crystal & system & theory & remark & result \\
\hline
In-Ga-Zn oxide (amorphous, 4:1:1 metal atomic ratio) & In atom (bonded to 6 O at 2.09 to 2.34 Å), defect-free quenched configuration #3 & HSE06 on r2SCAN geometries & such values missed their lab check, which had only other elements; a learned potential made the glass & quadrupole coupling C_Q of ¹¹⁵In -220 MHz \\
a-InGaZnO$_4$ (cooling rate 3 K/ps) & In atom (with a share of the trapped electrons; neighbours O at 2.14, 2.18 and 2.29 Å; nearest metal In at 2.84 Å; 3.81 Å from the defect) at an O vacancy holding one H (charge -1; as H on metal; the missing O was bonded to 1 In, 1 Ga and 2 Zn; nearest metals Zn at 1.6 Å, Zn at 1.9 Å, Ga at 2.2 Å, In at 2.6 Å and Ga at 3.0 Å) & r2SCAN & such values missed their lab check, which had only other elements; a learned potential made the glass; metals trap two of the electrons, and in HSE06 such forms are almost never as stable as charge +1 & quadrupole coupling C_Q of ¹¹⁵In -320 MHz; field-gradient asymmetry η 0.73 \\
In-Ga-Zn oxide (amorphous, 5:1:3 metal atomic ratio) & In atom (bonded to 6 O; 2.59 Å from the defect) at interstitial H (charge -1; as a hydroxyl; nearest metals Zn at 2.4 Å, Ga at 2.5 Å, In at 2.6 Å, In at 2.7 Å and In at 2.8 Å) & HSE06 on r2SCAN geometries & such values missed their lab check, which had only other elements; a learned potential made the glass; metals trap two of the electrons, and in HSE06 such forms are almost never as stable as charge +1 & quadrupole coupling C_Q of ¹¹⁵In 197 MHz \\
amorphous In-Ga-Zn oxide (In:Ga:Zn = 3:1:1) & In atom (bonded to 6 O; 3.80 Å from the defect) at interstitial H (charge -1; as a hydroxyl; nearest metals In at 2.7 Å, In at 2.8 Å, In at 2.9 Å, Ga at 2.9 Å and Zn at 3.1 Å) & HSE06 on r2SCAN geometries & such values missed their lab check, which had only other elements; a learned potential made the glass; it may ionize in a larger cell; metals trap two of the electrons, and in HSE06 such forms are almost never as stable as charge +1; includes a lasting rearrangement of the glass & quadrupole coupling C_Q of ¹¹⁵In 226 MHz \\
In-Ga-Zn oxide (amorphous, 10:1:1 metal atomic ratio) & In atom (bonded to 5 O at 2.10 to 2.22 Å), defect-free quenched configuration #1 & LAK on r2SCAN geometries & such values missed their lab check, which had only other elements; a learned potential made the glass & quadrupole coupling C_Q of ¹¹⁵In -114 MHz \\
In-Ga-Zn oxide (amorphous, 4:2:3 metal atomic ratio) & In atom (bonded to 6 O; 2.69 Å from the defect) at an O vacancy holding two H (charge +2; as one H on metal and a hydroxyl; the missing O was bonded to 3 In; nearest metals In at 2.1 Å, In at 2.5 Å, Zn at 2.8 Å, In at 2.9 Å and Zn at 3.4 Å) & LAK on r2SCAN geometries & such values missed their lab check, which had only other elements; a learned potential made the glass & quadrupole coupling C_Q of ¹¹⁵In 214 MHz \\
In-Ga-Zn oxide (amorphous, 2:1:2 metal atomic ratio) & In atom (with a share of the trapped electrons; neighbours O at 2.17, 2.17, 2.37, 2.47 and 2.56 Å; nearest metal In at 2.79 Å; 3.9 Å from the defect) at an O vacancy holding one H (charge -1; as H on metal; the missing O was bonded to 1 In, 1 Ga and 1 Zn; nearest metals Ga at 1.9 Å, Zn at 1.9 Å, In at 2.2 Å, In at 3.5 Å and Ga at 3.5 Å) & HSE06 on r2SCAN geometries & such values missed their lab check, which had only other elements; a learned potential made the glass; it may ionize in a larger cell; metals trap two of the electrons, and in HSE06 such forms are almost never as stable as charge +1 & quadrupole coupling C_Q of ¹¹⁵In -369 MHz; field-gradient asymmetry η 0.59 \\
In-Ga-Zn oxide (amorphous, 2:1:1 metal atomic ratio) & In atom (bonded to 5 O; 2.87 Å from the defect) at interstitial H (charge +1; as a hydroxyl; nearest metals Zn at 2.5 Å, In at 2.6 Å, In at 2.7 Å, In at 2.9 Å and In at 3.2 Å) & HSE06 on r2SCAN geometries & such values missed their lab check, which had only other elements; a learned potential made the glass & quadrupole coupling C_Q of ¹¹⁵In -189 MHz \\
In-Ga-Zn oxide (amorphous, 3:1:2 metal atomic ratio) & In atom (bonded to 5 O at 2.04 to 2.33 Å), defect-free quenched configuration #2 & r2SCAN & such values missed their lab check, which had only other elements; a learned potential made the glass; the sign means little, as η is near 1 & quadrupole coupling C_Q of ¹¹⁵In -110 MHz; field-gradient asymmetry η 0.94 \\
amorphous In-Ga oxide (In:Ga = 3:1) & In atom (bonded to 6 O; 3.02 Å from the defect) at interstitial H (charge -1; as H on metal; nearest metals Ga at 1.5 Å, Ga at 3.0 Å, In at 3.0 Å, Ga at 3.1 Å and Ga at 3.2 Å) & HSE06 on r2SCAN geometries & such values missed their lab check, which had only other elements; a learned potential made the glass; usually not the lowest form at this charge & quadrupole coupling C_Q of ¹¹⁵In -224 MHz \\
a-InGaO (In:Ga = 1:1) & In atom (bonded to 6 O; 3.87 Å from the defect) at an O vacancy (charge +2; the missing O was bonded to 2 In and 1 Ga; nearest metals Ga at 2.5 Å, In at 2.5 Å, In at 2.6 Å, Ga at 2.7 Å and In at 3.4 Å) & HSE06 on r2SCAN geometries & such values missed their lab check, which had only other elements; a learned potential made the glass & quadrupole coupling C_Q of ¹¹⁵In 99 MHz \\
In-Ga-Zn oxide (amorphous, 1:1:2 metal atomic ratio) & In atom (neighbours O at 2.09, 2.12, 2.14 and 2.20 Å; H at 1.85 Å; nearest metal Zn at 2.97 Å; 1.85 Å from the defect) at an O vacancy holding one H (charge +1; as H on metal; the missing O was bonded to 1 In, 1 Ga and 2 Zn; nearest metals Zn at 1.6 Å, In at 2.0 Å, Ga at 2.5 Å, Zn at 3.1 Å and Zn at 3.3 Å) & LAK on r2SCAN geometries & such values missed their lab check, which had only other elements; a learned potential made the glass; includes a lasting rearrangement of the glass & quadrupole coupling C_Q of ¹¹⁵In 147 MHz; field-gradient asymmetry η 0.61 \\
In-Ga-Zn oxide (amorphous, 2:2:1 metal atomic ratio) & In atom (bonded to 6 O at 2.07 to 2.39 Å), defect-free quenched configuration #1 & r2SCAN & such values missed their lab check, which had only other elements; a learned potential made the glass; the sign means little, as η is near 1 & quadrupole coupling C_Q of ¹¹⁵In -278 MHz; field-gradient asymmetry η 0.94 \\
amorphous-phase In$_2$O$_3$ & In atom (bonded to 6 O at 2.08 to 2.37 Å), defect-free quenched configuration #1 & LAK on r2SCAN geometries & such values missed their lab check, which had only other elements; a learned potential made the glass & quadrupole coupling C_Q of ¹¹⁵In -194 MHz \\
a-InGaO (In:Ga = 2:1) & In atom (bonded to 5 O at 2.03 to 2.39 Å), defect-free quenched configuration #1 & r2SCAN with semicore states & such values missed their lab check, which had only other elements; a learned potential made the glass & quadrupole coupling C_Q of ¹¹⁵In -196 MHz \\